We ran LAK on r²SCAN geometries on an O atom (bonded to 1 In, 2 Ga and 1 Zn at 1.86 to 2.20 Å) in amorphous InGaZnO4 quenched at 270 K/ps (no defects, quench #7) (remark: such values missed their lab check; a learned potential made the glass; the sign means little, as η is near 1) and found that its ¹⁷O quadrupole coupling constant (C_Q) is 1.60 MHz.